Simulation summary

GW (G₀W₀@HSE06) gives Ge2BiSbSe5 [Cm, no. 8] (uniaxially strained by -0.5% along [100]) a calculated smallest direct gap of 0.551 eV.
r2SCAN predicts that Y3TaO7 [C2221] has a lowest optical phonon at the zone centre (negative if imaginary) of 86.23 cm⁻¹, a mean electronic relative permittivity of 4.189 and a long-wavelength refractive index (mean over directions) of 2.047.